excess Mn atom in non-crystalline Si2N2O, charge +1, mean over cells by r2SCAN+rVV10 on r2SCAN geometries (remark: not checked against measurements; a learned potential made the glass; the guest binds to a flaw of the glass in some cells; may be too low, as a lower state was found; a lower path may be missing) => migration barrier over 10 Å from the lowest-energy site 2.06 eV
(101) face of alpha-cristobalite (SiO2) bearing 4.9 OCH3 groups per square nanometer, surface O atom (bonded to C and Si, and to Al of the adsorbate; 0.9 Å below the adsorbate-free surface's top heavy atom) beside reacted AlMe2Cl (split into CH3AlCl (on O) and C2H6 (with CH3 from the slab, with no bond to the surface)), coverage 0.61 per nm² by r2SCAN on r2SCAN+rVV10 geometries (remark: other products may be lower) => Bader atomic charge q(O) in the electronic ground state -1.45 e, final-state Bader charge of O, including the core-hole charge -0.84 e
S-covered Nb(110) at a coverage of 19.6 S atoms/nm², starting from the clean surface, removal of one surface atom as NbS(g), 0.92 nm² cell by rev-vdW-DF2//r2SCAN+rVV10 (remark: not checked against measurements; a rebuilt layer, which a real surface needn't reach; an upper bound) => energy of removal at the most favourable site found, using surface ligands where any are needed 4.42 eV
monoclinic HfO2 (P21/c), Ba on Hf's site next to N on O's site, charge +2, spin 1/2, on the O site with 3 Hf at a mean 2.08 Å, about C1 symmetry, nucleus: O with 3 Hf at 2.10 to 2.16 Å, 2.65 Å from the atom with the most spin by HSE06 hybrid DFT => ¹⁷O principal hyperfine coupling constant (smallest in magnitude) -0.20 MHz, ¹⁷O principal hyperfine coupling constant (middle by magnitude) -0.41 MHz, largest-magnitude principal value of the ¹⁷O hyperfine tensor -8.78 MHz, core contribution to the ¹⁷O Fermi contact term 2.02 MHz
clean (110) surface of molybdenum, band of the Mo-O stretch of O bonded to C and three Mo (the higher in wavenumber of 2 such; one mode per cell) at the reacting site before the step OMe* → O* + CH3* (earlier: OMe is adsorbed alone), 1.1 nm² cell by DFT (PBEsol) => mean length of the bonds involved in the stretch 2.118 Å
substitutional F at the O site in a-InGaZnO with In:Ga:Zn = 2:3:1, at an O site originally bonded to Ga at 1.91 Å, Zn at 1.95 Å, Zn at 1.98 Å, In at 2.20 Å, Fermi level at the conduction band minimum, against ½F2 and ½O2 by HSE06 (relaxed in HSE06) (remark: a learned potential made the glass; not checked against measurements; one site in one model; a lower form of another sort isn't counted) => formation energy in charge state +1 -0.35 eV
gas-phase reaction Ag(iPr-amd) + H2O → Ag(OH) + HiPr-amd, iPr-amd: N,N'-diisopropylacetamidinato by transition-state theory on PBE0-D3(BJ) (remark: not checked against measurements; the saddle lies below the separated products; the reactants first form a complex; the barrier from the reactants' complex may be much higher) => log10 of the pseudo-first-order rate constant in s⁻¹ at 100 Pa of co-reactant and 200 °C 2.3
baddeleyite (ZrO2), F–Ti defect pair (F_O–Ti_Zr), in its lowest form at each charge by DD-r2SCAN (remark: not checked against measurements) => acceptor ionization energy (-/0) 5.21 eV, ∂(ε(0/-1) − E_VBM)/∂P 31 meV/GPa, pressure dependence of the (0/-1) level depth below EC, d(EC − ET)/dP -30 meV/GPa